DFT results

UBiTe in P4/nmm, tetragonal, (1 0 0) face, slab thickness = 10.9 Å by DFT-PBEsol => total magnetic moment per atom 0.9 μ_B/atom
GaAsS₃Se in P1, triclinic, neutral antisite Se on the S sublattice (site 3 of 3), 36-atom host supercell, chemical potentials taken from the elemental phases by DFT (r2SCAN) => E_f 0.1 eV
Au₄GaSnSb₂ in I4/mmm, tetragonal by PET-MAD-S 1.6 (machine-learned potential) => elastic constant C11 141.4 GPa, elastic constant C12 53.28 GPa, elastic constant C13 57.09 GPa, elastic constant C33 142.3 GPa, elastic constant C44 -4.15 GPa
defect chalcopyrite ZnGa₂Se₄ in I4̄, tetragonal, Bi-for-Zn substitution, site fraction 1/5 by hybrid DFT (HSE06) => energy of substitution 3.1 eV
SrMnSb₂ in P4/nmm, tetragonal, Cd-for-Sb substitution (8-fold site), site fraction 1/16 by DFT (r2SCAN) (remark: not the ground state) => lattice constant a 4.419 Å, lattice parameter c 11.82 Å, mean dopant–neighbour distance over the 8 closest atoms 3.301 Å, volumetric strain based on volume per atom -0.163 %
BaAsF in Cmcm, orthorhombic, (1 0 0) face, slab thickness = 8.9 Å by MS-PBEl => workfunction 2.3 eV
AuIn in P6₃/mmc, hexagonal by optB88-vdW => computed electronic band gap 0.0 eV; vs measured: AuIn (phase not stated): band gap = 0 eV (a metal, no gap)
Hf2TiCu4Si4 in C2/m, neutral Ti-on-Cu antisite, 33-atom cell, from the pure elements by hybrid DFT (HSE06) (remark: doubtful: it includes the strain energy of another functional's geometry) => E_f 0.7 eV